Computed values

Compound  Symmetry  Case  Theory  Remark  Result  measured
orthorhombic GeSiCSn  Pmm2  P = 16 GPa  GGA-PBE  -  lattice constant a 3.118 Å; lattice constant b 3.879 Å; lattice constant c 5.321 Å; density 5.973 g/cm³; mean distance to the nearest neighbour 2.047 Å; shortest distance from Ge to its first shell of neighbours 2.310 Å  -
rhombohedral Nb2Zr2HfN5  R3m  -  r²SCAN  doubtful: the k-mesh, or the interpolation on it, may be too coarse  shortest distance from N to its first shell of neighbours 2.217 Å; longest distance from N to its first shell of neighbours 2.310 Å  -
ZnO  F-43m  +1.5% biaxial strain in the (111) plane  r²SCAN  -  hole mass (harmonic mean over directions) 0.582 m_e; energy relative to the unstrained cell 4.312 meV/atom; mean in-plane stress, positive in tension 3.841 GPa  unstrained ZnO (wurtzite, P63mc): hole mass = 0.59 m_e (single value)
WS3  P6/mmm  -  PBE+D3(BJ)  -  volume 27.4 Å³/atom  -
rhombohedral ZnPbTe2  R3m  fixed HgZnTe2 cell  GGA-PBE  -  calculated band gap 0.00 eV  -
NaCl-type CdSe  -  -  GGA-PBEsol  doubtful  density of states within about 0.2 eV of the Fermi level 0.168 states/eV per atom  -
tetragonal VWCrO6  P-42_1m  under biaxial strain of +2.4% in the (001) plane  GGA-PBEsol  -  calculated band gap 0.00 eV  -
tetragonal NiPtK4H4  P4/mmm  -  GGA-PBEsol  without LO-TO splitting  highest zone-center phonon 1990 cm-1  -